mixed-dimer GaP(001)-(2×4) surface, otherwise clean, reaction C2H5* + H* → C2H6(g) (recombinative desorption) at the two atoms of one dimer (Ga-C2H5 and P-H), 2.36 nm² cell | transition-state theory on RPBE//r2SCAN+rVV10 (remark: r2SCAN+rVV10 missed its lab check on barriers; a higher saddle may lie on the way; the surface rearranged as it relaxed) | log10 of the rate constant of crossing the barrier in s⁻¹ (400 °C): 1.7 | log10 of the rate constant of crossing the barrier in s⁻¹ (550 °C): 3.7 | log10 of the rate constant of crossing the barrier in s⁻¹ (700 °C): 5.2
distorted form of the adsorbate-free c-TaN(100) surface, intact adsorbed TiCl4, coverage 0.65 per nm² | r2SCAN on r2SCAN+rVV10 geometries (remark: the thin slab distorts; the surface is metastable, as it has a lower form) | work function with the adsorbate: 3.81 eV
freestanding (100)-oriented Hf0.5Zr0.5O2 thin film 6 cation layers thick, cut from the ferroelectric orthorhombic Pca2_1 phase, polar axis c, Hf and Zr in alternate planes, 1×2 cell, bare, doped with 2 Lu for Hf and 1 O vacancy per 51 Å² cell, dopants in the second cation layer at the face with the lower vacuum level before doping | r2SCAN on r2SCAN+rVV10 geometries (remark: not checked against measurements; the doped film is only metastable) | solution energy (taking up bixbyite Lu2O3 and giving off monoclinic HfO2): 0.459 eV per Lu | change on doping in the vacuum-level step (face with the higher vacuum level before doping minus face with the lower vacuum level before doping): -0.53 eV
amorphous In-Ga mixed oxide with a molar In-to-Ga ratio of 1:1, O atom (neighbours Ga at 1.81 Å (which has 4 O), In at 2.07 Å (6 O), In at 2.17 Å (5 O)), defect-free, quenched sample 5 | r²SCAN (remark: not checked against measurements; a learned potential made the glass) | initial-state O 1s binding-energy shift (relative to its element's mean in the defect-free film): -0.41 eV